DFT results

Compound	Space group	System	Theory	Lowest zone-center optical phonon frequency (negative if imaginary) [cm^-1]
Cu2MnSiSe4	#121	under biaxial strain of +1.6% in the (001) plane, other dimensions fixed	DFT-r2SCAN	59.71
Hf3TiSe5Te3	P3m1	-	r2SCAN+rVV10	14.28
AgAlTe2	#31	-	rev-vdW-DF2	32.37
1T-NbTe2	-	under 1 GPa	optB88-vdW	105.5